Within r2SCAN, an ordered alloy with In on 1 of 6 Ga sites in GaN [P63mc] (wurtzite structure, neutral Ga5InN6 cell of symmetry P31m, in tension along [0001], other stresses relaxed) is found to have a shortest Ga-N distance (among the unstrained crystal's neighbours, at the highest stress) of 1.94 Å, a longest Ga-N distance (among the unstrained crystal's neighbours, at the highest stress) of 2.27 Å, a shortest In-N distance (among the unstrained crystal's neighbours, at the highest stress) of 2.16 Å and a longest In-N distance (among the unstrained crystal's neighbours, at the highest stress) of 2.30 Å.
gaseous Ga(guan)3 (guan: N,N'-diisopropyl-2-dimethylamidoguanidinato) was studied in PBE0-D3(BJ), where its shortest Ga-N distance (centre to ligand) equals 2.027 Å, its longest Ga-N distance (centre to ligand) equals 2.135 Å, its intrinsic atomic orbital charge on the central Ga equals 0.88 e and its Bader charge on the central Ga equals 1.84 e.